Calculated properties

* amorphous Si3N4 surface with 4.3 NH2 nm⁻² and 4.3 NH nm⁻², reaction [C2H3O2]* + Ru(chd)(CO)3 → [C2H3O2]Ru(chd)(CO)2* + CO (Ru(chd)(CO)3 = tricarbonyl(1,3-cyclohexadiene)ruthenium) at a full inhibitor layer of acetic acid (bound by AcOH + NH2* → C2H3O2* + NH3; 4.3 per nm²), less one molecule per cell,, 1.16 nm² cell, gas at 10 Pa: transition-state theory on r2SCAN+rVV10 (remark: not checked against measurements; from a constrained structure, not a true saddle; its edge-sharing tetrahedra may be unusually reactive; one patch of a glass that a learned potential made; the separated products may be too high; the slab has a lower form; with estimated vibrations) base-10 logarithm of the per-site net rate in s⁻¹ at 150 °C, assuming no competing reactions -14.5, base-10 logarithm of the per-site net rate in s⁻¹ at 250 °C, assuming no competing reactions -11.8, base-10 logarithm of the per-site net rate in s⁻¹ at 350 °C, assuming no competing reactions -10.0